According to hybrid DFT (HSE06), Rh$_{i}$ in 4H-SiC (4H polytype, charge +2, spin 1/2, about Cs symmetry, nucleus: Si with 4 C at 1.86 to 1.88 Å, 4.05 Å from the atom with the most spin) (remark: the isotropic part lacks core polarization) has a principal ²⁹Si hyperfine value (smallest in size) of -48.9 MHz, a principal ²⁹Si hyperfine value (middle in size) of -49.1 MHz and a principal ²⁹Si hyperfine value (largest in size) of -72.2 MHz.